Calculated properties

DFT (r2SCAN) run on tetragonal Ba3Cu2Cd4Ge6 in I4/mmm finished: volume = 23.3 Å^3/atom